{"compound": "wurtzite aluminum nitride", "system": "substitutional Ge on the Al site complexed with a N vacancy (Ge_Al–V_N), charge -1, spin 1/2, about Cs symmetry, nucleus: N with 4 Al at 1.89 to 1.98 Å, 1.98 Å from the atom with the most spin, mean of 2 alike", "method": "PBEsol on HSE06 geometries", "remark": "this charge is never the stable one", "¹⁴N isotropic hyperfine coupling constant [MHz]": 17.2, "¹⁴N anisotropic hyperfine constant b (A∥ = a + 2b) [MHz]": 1.17, "¹⁴N nuclear quadrupole coupling constant [MHz]": 0.47, "net spin within the atom's Voronoi cell [electrons]": 0.032}